Simulation summary

Formula & Case & Method & Remark & Result \\
\hline
aqueous Si-N bond scission in Si(OH)2F-NHSiH3 (a cluster representing silicon nitride) by HF in the presence of H3O⁺ & 3 extra explicit H2O, [preassociated etchant] = 1 M, associative mechanism & r2SCAN-D4/SMD//B3LYP-D4 & this method missed its lab check & Gibbs free energy of the reactant complex relative to the separated reactants at 25 °C 25.9 kJ/mol; first transition-state free energy with respect to infinitely separated reactants (silicon–fluorine bond formation and hydrogen transfer, 25 °C) 36.9 kJ/mol; ΔG of the adduct intermediate with respect to the separate reactants at 25 °C -25.4 kJ/mol; ΔG‡(TS2) with respect to the separated reactants for Si–N bond scission at 25 °C -6.7 kJ/mol; G_rel of the product complex (25 °C, reference: infinitely separated reactants) -62.8 kJ/mol \\
aqueous cleavage of the Sn-O bond of Sn(OH)3-OGa(OH)2(H2O) (a cluster model of an oxide of In, Ga, Zn or Sn, such as IGZO or ITO) by HCl & route starting with metal binding of the new group, in 1 M pre-associated etchant with 3 extra explicit solvent waters & ωB97M-V/C-PCM//B3LYP-D4 & this method missed its lab check; includes the metal's uptake of water; the metal may hold too few waters; forms with a further bridge, which can be much lower, were left out & Gibbs free energy of the reactant complex relative to the separated reactants at 25 °C -98.9 kJ/mol; Gibbs energy of activation Δ‡G for TS1 measured from the isolated reactants (formation of the Sn-Cl bond, 25 °C) -60.2 kJ/mol; Gibbs energy change at 25 °C from the separated reactants to the first intermediate (bond uncleaved, metal bearing a new group other than water) -93.5 kJ/mol; G(TS2, 2 H transfers) − G(separated reactants) at 25 °C -82.0 kJ/mol; ΔG(separated reactants → Int2) at 25 °C, with the bond still intact and a new ligand other than water on the metal -125.6 kJ/mol; Gibbs free energy of TS3 (Sn-O bond cleavage) relative to the separated reactants at 25 °C -66.8 kJ/mol \\
Zr–O bond cleavage in Zr(OH)3-OZr(OH)3 (ZrO2 cluster model) by HO2⁻ in aqueous solution with the anion's O–O bond left intact & 3 added explicit waters, c(etchant) = 1 mol/L, via initial addition of the new group to the metal & ωB97M-V/SMD//B3LYP-D4 & this method missed its lab check; includes the metal's uptake of water; the metal may hold too few waters; forms with a further bridge, which can be much lower, were left out & Gibbs free energy of the reactant complex relative to the separated reactants at 25 °C -69.5 kJ/mol; Gibbs energy change at 25 °C from the separated reactants to the first intermediate (bond uncleaved, metal bearing a new group other than water) -84.4 kJ/mol; ΔG(separated reactants → TS2) at 25 °C (H transfer) -81.2 kJ/mol; ΔG(separated reactants → Int2) at 25 °C, with the bond still intact and a new ligand other than water on the metal -98.7 kJ/mol; relative Gibbs energy of TS3 at 25 °C (Zr-O bond formation and H transfer, separated reactants = 0) -79.6 kJ/mol; ΔG(separated reactants → Int3, 25 °C) with the bond unbroken and a new metal-bound group other than H₂O -112.4 kJ/mol \\
the aqueous cleavage of the Si-N bond of Si(NHSiH3)2(OH)-NHSiH3 (a cluster model of silicon nitride) by HF2⁻ & 3 further explicit waters, etchant at 1 mol/L, associative path & DLPNO-CCSD(T)/CBS//B3LYP-D4 plus ωB97M-V/SMD solvation & this method missed its lab check & Gibbs free energy of the reactant complex relative to the separated reactants at 25 °C 19.5 kJ/mol; Gibbs energy of activation Δ‡G for TS1 measured from the isolated reactants (formation of the Si-F bond, 25 °C) 60.8 kJ/mol; Gibbs free energy of the first intermediate (adduct) relative to the separated reactants at 25 °C 28.1 kJ/mol; G(TS2, 2 H transfers) − G(separated reactants) at 25 °C 53.7 kJ/mol; G(INT2, adduct) − G(separated reactants) at 25 °C -2.9 kJ/mol; Gibbs free energy of TS3 (Si-N bond cleavage) relative to the separated reactants at 25 °C 7.4 kJ/mol \\
cleavage of the Sn–O bond by the oxygen atom of NH2OH in a Sn(OH)3-OSn(OH)3 cluster representing SnO2 in water & 3 added explicit waters, c(etchant) = 1 mol/L, via initial addition of the new group to the metal & ωB97M-V/C-PCM//B3LYP-D4 & this method missed its lab check; includes the metal's uptake of water; the metal may hold too few waters; forms with a further bridge, which can be much lower, were left out & Gibbs free energy of the reactant complex relative to the separated reactants at 25 °C -100.4 kJ/mol; Gibbs energy of activation Δ‡G for TS1 measured from the isolated reactants (formation of the Sn-O bond, 25 °C) -61.3 kJ/mol; Gibbs energy change at 25 °C from the separated reactants to the first intermediate (bond uncleaved, metal bearing a new group other than water) -69.4 kJ/mol; G(TS2, 2 H transfers) − G(separated reactants) at 25 °C -66.9 kJ/mol; ΔG(separated reactants → Int2) at 25 °C, with the bond still intact and a new ligand other than water on the metal -111.9 kJ/mol; Gibbs free energy of TS3 (2 H transfers) relative to the separated reactants at 25 °C -46.2 kJ/mol \\
the aqueous cleavage of the Si-N bond of Si(NH2)2(OH)-N(SiH3)2 (a cluster model of silicon nitride) by HF with H3O⁺ & 3 further explicit waters, etchant at 1 mol/L, its parts already together, associative path & PBE0-D3(BJ)/SMD//B3LYP-D4 & this method missed its lab check & Gibbs free energy of the reactant complex relative to the separated reactants at 25 °C -21.7 kJ/mol; first transition-state free energy with respect to infinitely separated reactants (silicon–fluorine bond formation and hydrogen transfer, 25 °C) -8.3 kJ/mol; Gibbs free energy of the first intermediate (adduct) relative to the separated reactants at 25 °C -44.4 kJ/mol; G(TS2, 2 H transfers) − G(separated reactants) at 25 °C -46.3 kJ/mol; G(INT2, adduct) − G(separated reactants) at 25 °C -93.2 kJ/mol; free energy of the Si–O bond-forming transition state TS3 relative to the isolated reactants at 25 °C -65.4 kJ/mol \\
the aqueous cleavage of the Si-O bond of Si(CH3)(OH)2-OH (a cluster model of a low-k organosilicate) by H3PO4 & 3 further explicit waters, etchant at 1 mol/L, associative path & ωB97M-V/C-PCM//B3LYP-D4 & this method missed its lab check & Gibbs free energy of the reactant complex relative to the separated reactants at 25 °C 6.0 kJ/mol; first transition-state free energy with respect to infinitely separated reactants (silicon–oxygen bond formation and hydrogen transfer, 25 °C) 71.3 kJ/mol; Gibbs free energy of the first intermediate (adduct) relative to the separated reactants at 25 °C 43.6 kJ/mol; G(INT2, adduct) − G(separated reactants) at 25 °C 56.6 kJ/mol; G_rel of the product complex (25 °C, reference: infinitely separated reactants) -0.3 kJ/mol \\
aqueous cleavage of the Si-N bond of Si(OH)3-NH2 (a cluster model of silicon nitride) by acetic acid & 3 added explicit waters, c(etchant) = 1 mol/L, along the associative path & ωB97M-V/C-PCM//B3LYP-D4 & this method missed its lab check & Gibbs free energy of the reactant complex relative to the separated reactants at 25 °C 13.4 kJ/mol; Gibbs energy of activation Δ‡G for TS1 measured from the isolated reactants (formation of the Si-O bond, 25 °C) 19.5 kJ/mol; ΔG of the adduct intermediate with respect to the separate reactants at 25 °C -7.5 kJ/mol; ΔG‡(TS2) with respect to the separated reactants for Si–N bond scission at 25 °C 11.0 kJ/mol; G_rel of the product complex (25 °C, reference: infinitely separated reactants) -10.4 kJ/mol \\
cleavage of the Si–C bond in SiF3-CH3, a molecular model of low-k organosilicate glass, by the OH⁻ ion in water & 6 added explicit waters, c(etchant) = 1 mol/L, along the associative path & ωB97M-V/SMD//B3LYP-D4 & this method missed its lab check & Gibbs free energy of the reactant complex relative to the separated reactants at 25 °C 28.1 kJ/mol; first transition-state free energy with respect to infinitely separated reactants (silicon–oxygen bond formation and hydrogen transfer, 25 °C) 36.8 kJ/mol; ΔG of the adduct intermediate with respect to the separate reactants at 25 °C -48.9 kJ/mol; Gibbs energy of the second transition state relative to the separated reactants (Si-O forms, Si-C breaks and H transfer, 25 °C) 90.0 kJ/mol; G_rel of the product complex (25 °C, reference: infinitely separated reactants) -150.4 kJ/mol \\
cleavage of the Si–O bond by H2O2 (O–O bond retained) in water for the Si(OSiH3)(OH)2-OSiH3 cluster model of SiO2 & 3 added explicit waters, c(etchant) = 1 mol/L, along the associative path & LC-ωPBE-D3(BJ)/SMD//B3LYP-D4 & this method missed its lab check & Gibbs free energy of the reactant complex relative to the separated reactants at 25 °C 23.8 kJ/mol; first transition-state free energy with respect to infinitely separated reactants (silicon–oxygen bond formation and hydrogen transfer, 25 °C) 74.4 kJ/mol; Gibbs free energy of the first intermediate (adduct) relative to the separated reactants at 25 °C 70.5 kJ/mol; ΔG(separated reactants → TS2) at 25 °C (H transfer) 83.5 kJ/mol; G(INT2, adduct) − G(separated reactants) at 25 °C 82.7 kJ/mol; Gibbs free energy of TS3 (Si-O bond cleavage) relative to the separated reactants at 25 °C 87.7 kJ/mol \\
acid-hydrolytic rupture of the Si–N linkage of Si(NH2)3-NH2 (a molecular model of silicon nitride) by H3O⁺ in aqueous media & 3 added explicit waters, c(etchant) = 1 mol/L, along the associative path & LC-ωPBE-D3(BJ)/SMD//B3LYP-D4 & this method missed its lab check & Gibbs free energy of the reactant complex relative to the separated reactants at 25 °C -30.6 kJ/mol; Gibbs energy of activation Δ‡G for TS1 measured from the isolated reactants (formation of the Si-O bond, 25 °C) -3.6 kJ/mol; Gibbs free energy of the first intermediate (adduct) relative to the separated reactants at 25 °C -21.5 kJ/mol; G(TS2, 3 H transfers) − G(separated reactants) at 25 °C -11.6 kJ/mol; G(INT2, adduct) − G(separated reactants) at 25 °C -94.7 kJ/mol; Gibbs free energy of TS3 (Si-N bond cleavage) relative to the separated reactants at 25 °C -49.9 kJ/mol \\
the aqueous cleavage of the B-O bond of BF2-OSi(OH)3 (a cluster model of borosilicate glass) by F⁻ & 3 further explicit waters, etchant at 1 mol/L, associative path & r2SCAN-D4/SMD//B3LYP-D4 & this method missed its lab check & Gibbs free energy of the reactant complex relative to the separated reactants at 25 °C 6.8 kJ/mol; Gibbs free energy of the first intermediate (adduct) relative to the separated reactants at 25 °C -57.2 kJ/mol; ΔG(separated reactants → TS2) at 25 °C (H transfer) 17.6 kJ/mol; G(INT2, adduct) − G(separated reactants) at 25 °C -10.0 kJ/mol; Gibbs energy of the third transition state relative to the separated reactants (B-F forms and B-O breaks, 25 °C) 50.9 kJ/mol; G_rel of the product complex (25 °C, reference: infinitely separated reactants) -73.3 kJ/mol \\
aqueous-phase scission of the silicon–germanium bond in SiH(SiH3)2-GeH3 (a molecular model for SiGe) by the F⁻ ion & 3 added explicit waters, c(etchant) = 1 mol/L, along the associative path & LC-ωPBE-D3(BJ)/SMD//B3LYP-D4 & this method missed its lab check & Gibbs free energy of the reactant complex relative to the separated reactants at 25 °C 33.9 kJ/mol; Gibbs energy of activation Δ‡G for TS1 measured from the isolated reactants (formation of the Si-F bond, 25 °C) 67.1 kJ/mol; Gibbs free energy of the first intermediate (adduct) relative to the separated reactants at 25 °C 64.1 kJ/mol; ΔG of the second intermediate vs. separated reactants (bond broken, new group bound to the center, 25 °C) 105.2 kJ/mol; relative Gibbs energy of TS3 at 25 °C (Si-O bond formation and H transfer, separated reactants = 0) 111.3 kJ/mol; G_rel of the product complex (25 °C, reference: infinitely separated reactants) 8.6 kJ/mol \\
NH3-assisted hydrolysis of the Ge–O bond in the GeO2 cluster model Ge(OH)3-OGe(OH)3 in aqueous solution & 3 added explicit waters, c(etchant) = 1 mol/L, along the associative path & PBE0-D3(BJ)/SMD//B3LYP-D4 & this method missed its lab check & Gibbs free energy of the reactant complex relative to the separated reactants at 25 °C -1.5 kJ/mol; first transition-state free energy with respect to infinitely separated reactants (germanium–oxygen bond formation and hydrogen transfer, 25 °C) 18.5 kJ/mol; ΔG of the adduct intermediate with respect to the separate reactants at 25 °C 2.4 kJ/mol; ΔG‡(TS2) with respect to the separated reactants for Ge–O bond scission at 25 °C 29.5 kJ/mol; G_rel of the product complex (25 °C, reference: infinitely separated reactants) 7.2 kJ/mol \\
Si-Si bond oxidation step in aqueous H2O2 for Si(OH)2-Si on a (100)-like edge of a ten-atom cage cluster cut from bulk Si and terminated with H & microsolvated by 3 additional H2O, c(etchant) = 1 mol/L, oxidation in multiple steps & ωB97M-V/C-PCM//B3LYP-D4 & this method missed its lab check & Gibbs free energy of the reactant complex relative to the separated reactants at 25 °C 18.7 kJ/mol; ΔG of the adduct intermediate with respect to the separate reactants at 25 °C 79.0 kJ/mol; relative free energy ΔG of transition state 2 (2 H transfers accompanying Si–O formation and rupture of Si–Si and O–O) at 25 °C with the separated reactants taken as zero 85.3 kJ/mol; G_rel of the product complex (25 °C, reference: infinitely separated reactants) -504.2 kJ/mol \\
the aqueous oxidation of the Ge-H bond of GeH3-H by peracetic acid & 3 further explicit waters, etchant at 1 mol/L, one-step oxidation & ωB97M-V/C-PCM//B3LYP-D4 & this method missed its lab check & Gibbs free energy of the reactant complex relative to the separated reactants at 25 °C 32.2 kJ/mol; G_rel of the product complex (25 °C, reference: infinitely separated reactants) -332.3 kJ/mol \\